Simulation summary

Crystal; Symmetry; Functional; Result
tetragonal Zn2SnSiP4; I-4, no. 82; the study of doping limits (r2SCAN+rVV10, against HSE06's band edges); "n-type dopability limit below the conduction-band minimum (CBM) 0.355 eV; p-type Fermi level limit above Ev 0.05 eV"
triclinic Tl4Mo5O17; P-1, no. 2; the study of doping limits (r2SCAN, against HSE06's band edges); "n-type dopability limit below the conduction-band minimum (CBM) 0.53 eV; p-type Fermi level limit above Ev 1.23 eV"
tetragonal ZrTe4; I41/a, no. 88; the study of doping limits (r2SCAN, against HSE06's band edges); n-type dopability limit below the conduction-band minimum (CBM) 0.05 eV
Hg2GeSe4; I-4; the study of doping limits (r2SCAN+rVV10, against HSE06's band edges); "n-type dopability limit below the conduction-band minimum (CBM) -0.34 eV; p-type Fermi level limit above Ev 0.31 eV; lower of the n-type and p-type doping limits -0.34 eV"
Ag2GaBO4; I-4; the study of doping limits (r2SCAN, against HSE06's band edges); "n-type dopability limit below the conduction-band minimum (CBM) 0.56 eV; p-type Fermi level limit above Ev 0.04 eV"
triclinic CsBi2Br7; P-1, no. 2; the study of doping limits (r2SCAN+rVV10, against HSE06's band edges); n-type dopability limit below the conduction-band minimum (CBM) 0.90 eV
zinc blende gallium(III) antimonide; -; the study of doping limits (r2SCAN, against HSE06's band edges); "n-type dopability limit below the conduction-band minimum (CBM) -0.27 eV; p-type Fermi level limit above Ev -0.84 eV"
B1 magnesia; -; the study of doping limits (r2SCAN, against HSE06's band edges); "n-type dopability limit below the conduction-band minimum (CBM) 0.57 eV; p-type Fermi level limit above Ev 0.11 eV"
orthorhombic Cu2ZnSiSe4 (copper zinc silicon selenide); Pmn21, no. 31; the study of doping limits (r2SCAN, against HSE06's band edges); "n-type dopability limit below the conduction-band minimum (CBM) 1.05 eV; p-type Fermi level limit above Ev 0.03 eV"
orthorhombic SrPbO3; Pnma; the study of doping limits (r2SCAN, against HSE06's band edges); "n-type dopability limit below the conduction-band minimum (CBM) -1.23 eV; p-type Fermi level limit above Ev 1.07 eV"
NaCaBN2; I-4m2; the study of doping limits (r2SCAN, against HSE06's band edges); "n-type dopability limit below the conduction-band minimum (CBM) 0.03 eV; p-type Fermi level limit above Ev 1.69 eV; larger of the n-type and p-type doping limits 1.69 eV"
Cu3SbS3; P212121; the study of doping limits (r2SCAN, against HSE06's band edges); "n-type dopability limit below the conduction-band minimum (CBM) 0.973 eV; p-type Fermi level limit above Ev 0.20 eV"
MgSnP2; I-42d; the study of doping limits (r2SCAN, against HSE06's band edges); "n-type dopability limit below the conduction-band minimum (CBM) 0.177 eV; p-type Fermi level limit above Ev 0.65 eV"
orthorhombic Li2Tl2SnTe4; Fmm2, no. 42; the study of doping limits (r2SCAN+rVV10, against HSE06's band edges); n-type dopability limit below the conduction-band minimum (CBM) 0.66 eV
hexagonal La3CuSnS7; P63, no. 173; the study of doping limits (r2SCAN, against HSE06's band edges); "n-type dopability limit below the conduction-band minimum (CBM) 0.79 eV; p-type Fermi level limit above Ev 0.21 eV; larger of the n-type and p-type doping limits 0.79 eV"
cubic AcSb; Fm-3m, no. 225; the study of doping limits (r2SCAN, against HSE06's band edges); "n-type dopability limit below the conduction-band minimum (CBM) -2.14 eV; p-type Fermi level limit above Ev -0.82 eV"
BiMgO3; R3; the study of doping limits (r2SCAN, against HSE06's band edges); "n-type dopability limit below the conduction-band minimum (CBM) 1.34 eV; p-type Fermi level limit above Ev 0.64 eV"
SnS2; Fd-3m; the study of doping limits (r2SCAN, against HSE06's band edges); "n-type dopability limit below the conduction-band minimum (CBM) -0.92 eV; p-type Fermi level limit above Ev 0.73 eV; lower of the n-type and p-type doping limits -0.92 eV"
monoclinic SrCaLaBiO6; Pc, no. 7; the study of doping limits (r2SCAN, against HSE06's band edges); "n-type dopability limit below the conduction-band minimum (CBM) 1.40 eV; p-type Fermi level limit above Ev 1.87 eV"
orthorhombic BaP10; Cmc21, no. 36; the study of doping limits (r2SCAN, against HSE06's band edges); n-type dopability limit below the conduction-band minimum (CBM) -0.08 eV
orthorhombic Ba3AlSb3; Cmce, no. 64; the study of doping limits (r2SCAN+rVV10, against HSE06's band edges); "n-type dopability limit below the conduction-band minimum (CBM) -0.183 eV; p-type Fermi level limit above Ev -0.07 eV"
orthorhombic CuRhSnS4; Imma, no. 74; the study of doping limits (r2SCAN+rVV10, against HSE06's band edges); "n-type dopability limit below the conduction-band minimum (CBM) 0.00 eV; p-type Fermi level limit above Ev 0.26 eV"
monoclinic Zn2GeSiN4; P21, no. 4; the study of doping limits (r2SCAN+rVV10, against HSE06's band edges); "n-type dopability limit below the conduction-band minimum (CBM) 0.58 eV; p-type Fermi level limit above Ev 1.47 eV"
monoclinic CsYGeS4; P21, no. 4; the study of doping limits (r2SCAN, against HSE06's band edges); n-type dopability limit below the conduction-band minimum (CBM) 0.684 eV
AgGaSeS; Cc; the study of doping limits (r2SCAN, against HSE06's band edges); "n-type dopability limit below the conduction-band minimum (CBM) 0.43 eV; p-type Fermi level limit above Ev -0.12 eV; lower of the n-type and p-type doping limits -0.12 eV"
SrY2O4; Pnma; the study of doping limits (r2SCAN, against HSE06's band edges); "n-type dopability limit below the conduction-band minimum (CBM) 0.34 eV; p-type Fermi level limit above Ev 0.78 eV; lower of the n-type and p-type doping limits 0.34 eV"
Cu2Al2TeS3; C2; the study of doping limits (r2SCAN+rVV10, against HSE06's band edges); "n-type dopability limit below the conduction-band minimum (CBM) 1.06 eV; p-type Fermi level limit above Ev 0.23 eV; lower of the n-type and p-type doping limits 0.23 eV"
AgZnInSe3; Cm; the study of doping limits (r2SCAN, against HSE06's band edges); "n-type dopability limit below the conduction-band minimum (CBM) -0.15 eV; p-type Fermi level limit above Ev 0.05 eV; larger of the n-type and p-type doping limits 0.05 eV"
orthorhombic Sc2TiO5; Pnma, no. 62; the study of doping limits (r2SCAN, against HSE06's band edges); "n-type dopability limit below the conduction-band minimum (CBM) 0.78 eV; p-type Fermi level limit above Ev 1.71 eV"
stannite-type AZTS; -; the study of doping limits (r2SCAN, against HSE06's band edges); "n-type dopability limit below the conduction-band minimum (CBM) 0.22 eV; p-type Fermi level limit above Ev 0.06 eV; larger of the n-type and p-type doping limits 0.22 eV"
chalcopyrite cadmium silicon diarsenide; -; the study of doping limits (r2SCAN, against HSE06's band edges); "n-type dopability limit below the conduction-band minimum (CBM) 0.03 eV; p-type Fermi level limit above Ev -0.34 eV"
monoclinic Au5GeO4; P21/c, no. 14; the study of doping limits (r2SCAN, against HSE06's band edges); "n-type dopability limit below the conduction-band minimum (CBM) 0.18 eV; p-type Fermi level limit above Ev -0.52 eV"